With a collision-limit estimate on PBE0-D3(BJ), we obtain for the gas-phase reaction Mo(CO)5(PF3) → Mo(CO)5 + PF3 (remark: not checked against measurements) a log10 of an upper bound on the high-pressure rate constant in s⁻¹ at 200 °C of 0.2, a log10 of an upper bound on the high-pressure rate constant in s⁻¹ at 300 °C of 3.3 and a log10 of an upper bound on the high-pressure rate constant in s⁻¹ at 400 °C of 5.4.
With a collision-limit estimate on ωB97M-V//PBE0-D3(BJ), we obtain for the gas-phase reaction MgCp(iBu) → MgCp + iBu (remark: not checked against measurements) a log10 of an upper bound on the high-pressure rate constant in s⁻¹ at 200 °C of -10.5, a log10 of an upper bound on the high-pressure rate constant in s⁻¹ at 300 °C of -5.3 and a log10 of an upper bound on the high-pressure rate constant in s⁻¹ at 400 °C of -1.7.
Calculations on the gas-phase reaction SH2 → SH + H with a collision-limit estimate on r2SCAN-D4//PBE0-D3(BJ) (remark: not checked against measurements) yield a log10 of an upper bound on the high-pressure rate constant in s⁻¹ at 200 °C of -25.0, a log10 of an upper bound on the high-pressure rate constant in s⁻¹ at 300 °C of -17.8 and a log10 of an upper bound on the high-pressure rate constant in s⁻¹ at 400 °C of -12.7.
Calculations on the gas-phase reaction [Y(OMe)3]2 → 2 Y(OMe)3 with a collision-limit estimate on CCSD(T)//PBE0-D3(BJ) (remark: not checked against measurements) yield a log10 of an upper bound on the high-pressure rate constant in s⁻¹ at 200 °C of -7.9, a log10 of an upper bound on the high-pressure rate constant in s⁻¹ at 300 °C of -2.8 and a log10 of an upper bound on the high-pressure rate constant in s⁻¹ at 400 °C of 0.8.
Calculations on the gas-phase reaction [ZnH(OtBu)]2 → 2 ZnH(OtBu) with a collision-limit estimate on PBE0-D3(BJ) (remark: not checked against measurements) yield a log10 of an upper bound on the high-pressure rate constant in s⁻¹ at 200 °C of 1.1, a log10 of an upper bound on the high-pressure rate constant in s⁻¹ at 300 °C of 4.3 and a log10 of an upper bound on the high-pressure rate constant in s⁻¹ at 400 °C of 6.5.
With a collision-limit estimate on r2SCAN-D4//PBE0-D3(BJ), we obtain for the gas-phase reaction Rh(thd)(cod) → Rh(thd) + cod (cod: 1,5-cyclooctadiene, thd: 2,2,6,6-tetramethyl-3,5-heptanedionato) (remark: not checked against measurements; the functionals disagree widely; a ground state's spin is unsure; the program warned about an electronic state) a log10 of an upper bound on the high-pressure rate constant in s⁻¹ at 200 °C of -23.1, a log10 of an upper bound on the high-pressure rate constant in s⁻¹ at 300 °C of -15.4 and a log10 of an upper bound on the high-pressure rate constant in s⁻¹ at 400 °C of -10.0.
With a collision-limit estimate on r2SCAN-D4//PBE0-D3(BJ), we obtain for the gas-phase reaction InEt2 → InEt + Et (remark: not checked against measurements) a log10 of an upper bound on the high-pressure rate constant in s⁻¹ at 200 °C of 8.7, a log10 of an upper bound on the high-pressure rate constant in s⁻¹ at 300 °C of 10.5 and a log10 of an upper bound on the high-pressure rate constant in s⁻¹ at 400 °C of 11.7.
With a collision-limit estimate on r2SCAN-D4//PBE0-D3(BJ), we obtain for the gas-phase reaction GeCl3(OSiH3) → GeCl2(OSiH3) + Cl (remark: not checked against measurements) a log10 of an upper bound on the high-pressure rate constant in s⁻¹ at 200 °C of -23.9, a log10 of an upper bound on the high-pressure rate constant in s⁻¹ at 300 °C of -16.8 and a log10 of an upper bound on the high-pressure rate constant in s⁻¹ at 400 °C of -11.8.
Calculations on the gas-phase reaction MgCpMe → MgCp + Me with a collision-limit estimate on CCSD(T)//PBE0-D3(BJ) (remark: not checked against measurements) yield a log10 of an upper bound on the high-pressure rate constant in s⁻¹ at 200 °C of -12.1, a log10 of an upper bound on the high-pressure rate constant in s⁻¹ at 300 °C of -6.9 and a log10 of an upper bound on the high-pressure rate constant in s⁻¹ at 400 °C of -3.2.
Calculations on the gas-phase reaction ReMe(CO)5 → Re(CO)5 + Me with a collision-limit estimate on ωB97M(2)//PBE0-D3(BJ) (remark: not checked against measurements) yield a log10 of an upper bound on the high-pressure rate constant in s⁻¹ at 200 °C of -9.1, a log10 of an upper bound on the high-pressure rate constant in s⁻¹ at 300 °C of -4.3 and a log10 of an upper bound on the high-pressure rate constant in s⁻¹ at 400 °C of -1.0.
Calculations on the gas-phase reaction Si(CH2tBu)F3 → SiF3 + CH2tBu with a collision-limit estimate on ωB97M(2)//PBE0-D3(BJ) (remark: not checked against measurements) yield a log10 of an upper bound on the high-pressure rate constant in s⁻¹ at 200 °C of -25.9, a log10 of an upper bound on the high-pressure rate constant in s⁻¹ at 300 °C of -17.9 and a log10 of an upper bound on the high-pressure rate constant in s⁻¹ at 400 °C of -12.3.
With a collision-limit estimate on ωB97M-V//PBE0-D3(BJ), we obtain for the gas-phase reaction Ge(NMe2)3(OH) → Ge(NMe2)3 + OH (remark: not checked against measurements) a log10 of an upper bound on the high-pressure rate constant in s⁻¹ at 200 °C of -29.3, a log10 of an upper bound on the high-pressure rate constant in s⁻¹ at 300 °C of -21.1 and a log10 of an upper bound on the high-pressure rate constant in s⁻¹ at 400 °C of -15.3.